Within r²SCAN+rVV10, the reaction CH3(g) + H* → CH4(g) (abstraction by a radical) at a surface P atom on H-covered InP(001)-2×2 (one H on each dimer, 1.39 nm² cell) (remark: this method missed its lab check on barriers) is found to have an activation barrier relative to the adsorbed state of 0.02 eV, an energy of the transition state above the separated reactants of -0.10 eV, a reverse activation energy from the adsorbed products of 1.45 eV and an overall activation energy, largest rise from any state to a later one, with desorption included of 0.20 eV. The step along [011] on the Al-ended (100) surface of RuAl (Pm-3m, No. 221) (unreconstructed, one layer high, from the vicinal (6 -1 1) surface with terraces 12.6 Å wide, lowest-energy edge termination in PBEsol at midway chemical potentials, whose least coordinated atom is Al with 6 neighbours, stoichiometric) was studied in RPBE on rescaled PBEsol geometries (remark: such dipoles came out smaller than the few measured ones), where its step dipole moment per repeat unit (positive when it reduces the work function) equals -0.742 D. Within r²SCAN+rVV10//rev-vdW-DF2, CO adsorbed on Co/Si-terminated CoSi(100) (remark: the same calculation in rev-vdW-DF2 missed its lab check; the slab's lower magnetic state isn't used) is found to have an Ead (negative = bound) of -2.26 eV and a formation energy relative to CH4(g), H2O(g) and H2(g) of 0.81 eV. AlMe2Cl adsorbed on fluorinated monoclinic HfO2(-111), with 18.3 F per nm² (coverage 0.76 per nm², intact) was studied in r²SCAN+rVV10 (remark: not checked against measurements; the surface is metastable, as it has a lower form; a bond of the surface opens), where its binding energy relative to ½ (Me2AlCl)2 in the gas phase (negative = more stable than the free molecule) equals -0.75 eV. The reaction O-H* + Ru(acac)2(CO)2 → O-Ru(acac)(CO)2* + Hacac (Ru(acac)2(CO)2 = bis(acetylacetonato)dicarbonylruthenium) on amorphous WO3 with 4.1 OH/nm² (model of the native oxide on W) (1.46 nm² cell, gas at 10 Pa) was studied in transition-state theory on rev-vdW-DF2//r²SCAN+rVV10 (remark: this method missed its lab check on sticking probabilities; a higher saddle may lie on the way; one patch of a glass that a learned potential made; the saddle covers only part of the step), where its activation energy of the reaction from the adsorbed state, from the local Arrhenius slope at 250 °C equals 0.95 eV, its log10(k/s⁻¹) from the adsorbed state at 250 °C equals 4.3, its log10 kr (reverse reaction, kr in s⁻¹) at 250 °C equals 7.9 and its log10 of the reaction probability at 250 °C equals -6.9. 3C-SiC (F-43m) with As on 3.7% of the Si sites (1.8×10²¹ cm⁻³) (periodic array of neutral dopants, at the undoped r2SCAN lattice, no spin-orbit coupling) was studied in LAK on r²SCAN geometries (remark: not checked against measurements), where its εF − εc for rigid undoped-host bands at matched electron concentration equals 0.694 eV and its rigid-band density of states at the Fermi level of the undoped host at the same electron concentration equals 4.4e+21 per eV per cm³. CaNiGeH (P4/nmm, No. 129) (r2SCAN structure) was studied in LAK + Boltzmann transport with a constant mean free path (remark: the same calculation in r2SCAN missed its lab check; so anisotropic that a polycrystal's value can lie far from the mean), where its normal Hall coefficient at 295 K (low field along a, negative for n-type conduction) equals 5.30 ×10⁻¹⁰ m³/C, its low-field ordinary Hall coefficient RH at 295 K for B ∥ c equals -0.800 ×10⁻¹⁰ m³/C and its direction-averaged ordinary low-field Hall coefficient RH at 295 K (negative for electrons) equals 3.27 ×10⁻¹⁰ m³/C. the reaction LuF2(g) + e⁻ → LuF(g) + F⁻(g) was studied in B2GP-PLYP-D3(BJ)//ωB97X-D3(BJ) (remark: not checked against measurements), where its thermodynamic energy threshold E_thr at 0 K equals 2.41 eV. the reaction ScCp2Cl* → ScCp2* + Cl* on Al/Sc-terminated Al3Sc(111) was studied in r²SCAN+rVV10//rev-vdW-DF2 (remark: this method puts whole depositions too far uphill), where its reaction energy relative to isolated adsorbed species, without coadsorbate interactions equals 0.01 eV. the pre-abstraction complex for AlH(CH3)2 + H → Al(CH3)2 + H2 (gas phase) (doublet) was studied in ωB97X-D3(BJ), where its Al-H bond length (bond that breaks during the reaction) equals 1.71 Å, its Al-H Mayer bond order (bond broken by the reaction) equals 0.62, its internuclear distance R(H–H) of the bond created by the reaction equals 1.32 Å and its H–H Mayer bond order (bond formed in the reaction) equals 0.21. substitutional Ta at the Ti site 1.3 Å below the Al-terminated Al3Ti(110) surface was studied in RPBE on rescaled rev-vdW-DF2 geometries (remark: the same calculation in rev-vdW-DF2 missed its lab check on pure metals), where its E_f(Ta_Ti) with respect to solid Ta and Ti equals 0.16 eV and its energy change on moving the impurity to this site from an equivalent site 4.0 Å below the surface equals -0.06 eV. the gas-phase reaction Sc(OSiMe3)3 → Sc(OSiMe3)2 + OSiMe3 was studied in PBE0-D3(BJ), where its r(Sc-O), leaving ligand, reactant geometry equals 1.889 Å, its overall Wiberg-Mayer bond order between the leaving ligand and the rest of the complex equals 0.85, its relaxed bond stiffness (inverse compliance) of the bond being cleaved equals 320 N/m, its Bader fragment charge of the leaving ligand before dissociation equals -0.71 e and its vertical electronic dissociation energy (unrelaxed fragments) equals 549 kJ mol⁻¹. HfCl4 adsorbed on a full inhibitor layer of 1,2,4-triazole (bound by triazole + NH2* → C2H2N3* + NH3; 3.4 per nm²) on amorphous Si3N4 with surface densities of 4.3 NH2 and 4.3 NH per nm² (1.16 nm² cell) was studied in HSE06-D3(BJ)//r²SCAN+rVV10 (remark: not checked against measurements; one patch of a glass that a learned potential made; the slab has a lower form), where its molecular adsorption energy (negative if bound) equals -1.61 eV. the gas-phase dissociative ionization e⁻ + BH2(NMe3) → BH(NMe3)⁺ + H + 2 e⁻ was studied in ωB97M-V//ωB97X-D3(BJ) (remark: not checked against measurements), where its thermodynamic energy threshold E_thr at 0 K equals 9.77 eV. Within r²SCAN+rVV10, the band of the symmetric Ge-H stretch of GeH2 bonded to two Ge (2 modes per cell) at the reacting site before the step H* + H* → H2(g) (with both atoms from the first of two neighbouring top atoms that aren't dimerised (GeH-H and GeH-H); each site atom also has an outer H) on Ge(001)-2x1 with a chemisorbed H layer (2.6 nm² cell) (remark: not checked against measurements; this method's intensities are noisy on Si and Ge, and weak ones by twofold or more) is found to have an absolute IR intensity A per cell (E-field perpendicular to the surface) of 23 km/mol. a short-circuited W(110)/Hf0.5Zr0.5O2(001)/W(110) capacitor with a polar Pca2_1 film (8 cation planes thick, ordered alloy, bcc W strained to fit the film, abrupt single-domain model, polarization counted from cubic fluorite, with 1/2 O added and 1/2 H added for each outermost cation at its top interface, polarized toward the top interface) was studied in HSE06 band edges on the r²SCAN+rVV10 line-up (remark: this method missed its lab check), where its electron barrier Φe at the interface with negative bound polarization charge equals 1.97 eV, its electron barrier height for polarization directed toward the interface equals 2.05 eV, its p-type Schottky barrier with polarisation pointing away from the interface equals 3.80 eV and its p-type SBH (polarization into the interface) equals 3.72 eV.